Computed values

Within r2SCAN+U, LiBaTiF6 (C2/c) is found to have a local magnetic moment on Ti of 0.72 μB.
the molybdenum nickel germanide MoNi₁₂Ge₃ (P4/mmm, No. 123) was studied in r2SCAN, where its mean atomic volume equals 11 Å^3/atom.
Within r2SCAN, the calcium palladium gallium germanide Ca₂Pd₃GaGe₄ (P4̄m2, No. 115) is found to have a Bader partial charge averaged over Ca sites of 1.43 e, a Bader partial charge averaged over Pd sites of -0.80 e, a Bader partial charge averaged over Ga sites of 0.18 e and a Bader partial charge averaged over Ge sites of -0.16 e.
Within r2SCAN+rVV10, the rubidium cerium sulfide RbCeS₂ (R3̄m, No. 166) is found to have a principal EFG component V_zz at the Rb site of -5.04 ×10²¹ V/m², a quadrupole asymmetry parameter for rubidium of 0.00, an abs(C_Q) for Rb of 16.3 MHz, a highest NQR transition frequency for Rb of 8.14 MHz, a principal EFG component V_zz at the S site of 0.29 ×10²¹ V/m² and a quadrupole asymmetry parameter for sulfur of 0.00.
the lutetium ruthenium boride LuRuB₄ (Pbam, No. 55) was studied in r2SCAN, where its electronic density of states at the Fermi level N(E_F) equals 0.14 per eV per atom.
Ni(UO2)2(AsO4)2·12H2O (P-1) was studied in r2SCAN+U+rVV10, where its Bader partial charge averaged over Ni sites equals 1.42 e, its Bader partial charge averaged over U sites equals 3.09 e, its Bader partial charge averaged over H sites equals 0.64 e, its Bader partial charge averaged over As sites equals 2.86 e and its Bader partial charge averaged over O sites equals -1.19 e.
Within r2SCAN, the Ir-In compound IrIn (C2/m, No. 12) is found to have a small-sphere absorption in water over the 400–700 nm range of 19 μm²/μm³ and a small-sphere absorption in water over the 700–1350 nm range of 5.6 μm²/μm³.
Within r2SCAN, the potassium zinc beryllium fluoride KZnBe₃F₉ (P6̄c2, No. 188) is found to have a m*_h,∥c of 5.8 m_e.
the Mg-Ag-Zn compound MgAg₄Zn₂ (I4/mmm, No. 139) was studied in r2SCAN, where its small-sphere absorption in water over the 400–700 nm range equals 10 μm²/μm³ and its small-sphere absorption in water over the 700–1350 nm range equals 2.4 μm²/μm³.
Within r2SCAN, the 193Ir nuclear gamma resonance (NGR) spectrum of Hf₂Fe₂Ir₂ZnAl (P4̄m2, No. 115) is found to have an Ir Mössbauer shift δ (w.r.t. Ir metal) of 1.02 mm/s.
NaCdSbS3 (C2/c) was studied in r2SCAN, where its 46 component of the elastic stiffness tensor in Voigt notation equals 0.1 GPa.
SnSi2S6 (C2/c) was studied in r2SCAN, where its electron density-of-states effective mass equals 1.6 m_e, its effective conduction band density of states (300 K) equals 5e+19 per cm³, its energy separation to the next conduction band equals 0.36 eV, its m_h* equals 1.3 m_e, its density-of-states mass m_d* for holes equals 1.8 m_e and its VB effective density of states at 300 K equals 6.1e+19 per cm³.
Within r2SCAN+U, the barium dysprosium iron oxide BaDyFe₄O₇ (P2₁, No. 4) is found to have a 46 component of the elastic stiffness tensor in Voigt notation of -2.9 GPa.
RbTl₄Br₂Cl₃ (Immm, No. 71) was studied in r2SCAN+rVV10, where its principal EFG component V_zz at the Rb site equals -0.162 ×10²¹ V/m², its quadrupole asymmetry parameter for rubidium equals 0.53, its abs(C_Q) for Rb equals 0.522 MHz, its highest NQR transition frequency for Rb equals 0.273 MHz, its principal EFG component V_zz at the Br site equals 0.62 ×10²¹ V/m² and its quadrupole asymmetry parameter for bromine equals 0.75.
Within r2SCAN, ZrMoGe (Pnma) is found to have a product of resistivity and electron mean free path along the least favourable axis of 30.6 ×10⁻¹⁶ Ω m².
Within HSE06, the rubidium ytterbium antimonide RbYbSb (P4/nmm, No. 129) is found to have a computed E_g^dir of 1.91 eV, a computed E_g^SOC of 1.35 eV and a computed lowest direct energy gap with spin–orbit effects of 1.37 eV.
Within r2SCAN+rVV10, the gallium bromide GaBr₂ (Pnna, No. 52) is found to have a dE_g/dP of -325 meV/GPa, a computed band-gap deformation potential dE_g/d ln V of 4.53 eV, a computed volume deformation potential of the minimum direct band gap of 4.68 eV and a bulk modulus under hydrostatic loading of 13.9 GPa.
Within r2SCAN+rVV10, the Ba-Rh-Pt compound Ba₈Rh₃Pt (R3̄m, No. 166) is found to have a mean Ba Bader volume of 41.5 Å3, a mean Rh Bader volume of 40.9 Å3 and a mean Pt Bader volume of 42.3 Å3.
Within r2SCAN+rVV10, the calcium rhodium antimonide Ca₂RhSb₂ (C2/m, No. 12) is found to have an absorptive part of the interband relative permittivity at 0.5 eV of 26, an absorptive part of the interband relative permittivity at 0.75 eV of 22, an absorptive part of the interband relative permittivity at 1 eV of 19, an absorptive part of the interband relative permittivity at 1.25 eV of 17, an absorptive part of the interband relative permittivity at 1.5 eV of 14 and an absorptive part of the interband relative permittivity at 2 eV of 11.
La₇BCl₁₂ (R3̄, No. 148) was studied in r2SCAN+rVV10, where its occupation n_3p per Cl atom equals 5.4 and its centre of gravity of the occupied Cl 3p states with respect to the Fermi energy equals -5.51 eV.
Within r2SCAN, Sc2AuAl2 (P4/mbm) is found to have a plasma frequency of 2.90 eV, a v_F,rms of 3.11 ×10⁵ m/s, an interconnect figure of merit ρλ of 19.2 ×10⁻¹⁶ Ω m², a ħω_p,min of 2.68 eV, an ω_p,max of 3.29 eV and a ρλ product along the best axis of 14.5 ×10⁻¹⁶ Ω m².
the lanthanum rhodium tin phosphide La₂Rh₄SnP₃ (P4̄m2, No. 115) was studied in r2SCAN, where its absorptive part of the interband relative permittivity at 0.5 eV equals 38, its absorptive part of the interband relative permittivity at 0.75 eV equals 29, its absorptive part of the interband relative permittivity at 1 eV equals 29, its absorptive part of the interband relative permittivity at 1.25 eV equals 29, its absorptive part of the interband relative permittivity at 1.5 eV equals 18 and its absorptive part of the interband relative permittivity at 2 eV equals 16.
Within r2SCAN, the lanthanum rhodium palladium boride La₂Rh₂Pd₄B (P4/mmm, No. 123) is found to have a principal EFG component V_zz at the La site of 1.27 ×10²¹ V/m², a quadrupole asymmetry parameter for lanthanum of 0.00, an abs(C_Q) for La of 6.32 MHz, a highest NQR transition frequency for La of 1.35 MHz, a principal EFG component V_zz at the Rh site of -6.14 ×10²¹ V/m² and a quadrupole asymmetry parameter for rhodium of 0.15.
La2ScAg3Sn4 (P-4m2) was studied in r2SCAN, where its mean La Bader volume equals 25.6 Å3, its mean Sc Bader volume equals 13.3 Å3, its mean Ag Bader volume equals 23.7 Å3 and its mean Sn Bader volume equals 29.7 Å3.
Within r2SCAN+rVV10, Tb₃NTe₃ (P2₁/c, No. 14) (remark: 4f levels left out) is found to have an E above hull of 0.0 meV atom⁻¹, a density ρ of 7.35 g/cm3 and a ΔE_f with SOC of -1.782 eV atom⁻¹.
In the lab, PbCu3V2O8Cl2 (Ibam) shows a refractive index of 2.35 (leningradite, single crystal, at 589 nm, greatest principal value). Within r2SCAN shifted to the HSE06 gap, leningradite PbCu₃V₂O₈Cl₂ is found to have a real part of the refractive index for E ∥ a at 589 nm of 2.21, a n (E ∥ b, λ = 589 nm) of 2.25 and a refractive index along the c axis at 589 nm of 2.30.
In experiments on TiO2 (P42/mnm), the band gap is 3.03 eV (rutile, bulk). Within GW (G0W0 from r2SCAN), rutile (TiO₂) is found to have a computed VBM–CBM gap of 3.4 eV.
the strontium silver aluminum silicide Sr₂Ag₃Al₄Si (P4̄m2, No. 115) was studied in r2SCAN, where its product of resistivity and electron mean free path along the least favourable axis equals 29.0 ×10⁻¹⁶ Ω m².
CaSO₃ (P2₁/c, No. 14) was studied in r2SCAN, where its occupation n_3p per S atom equals 2.1, its centroid of the occupied S 3p PDOS (E_VBM = 0) equals -5.45 eV, its occupation n_2p per O atom equals 5.0 and its centroid of the occupied O 2p PDOS (E_VBM = 0) equals -3.60 eV.
Within r2SCAN, the strontium platinum silicide SrPt₄Si₄ (I4/m, No. 87) is found to have a plasma frequency of 2.78 eV, a v_F,rms of 5.24 ×10⁵ m/s, an interconnect figure of merit ρλ of 37.0 ×10⁻¹⁶ Ω m², a ħω_p,min of 2.78 eV, an ω_p,max of 2.79 eV and a ρλ product along the best axis of 36.3 ×10⁻¹⁶ Ω m².
Sr2ZrVO6 (P-1) was studied in r2SCAN+U, where its effective mass of holes at 2° to the ab-plane normal equals 4.8 m_e and its hole mass along an axis tilted 2° from [11̄0] equals 7.8 m_e.
Within r2SCAN+U, SrHfVO5 (C2/c) (remark: elastically unstable) is found to have a 46 component of the elastic stiffness tensor in Voigt notation of 34.9 GPa.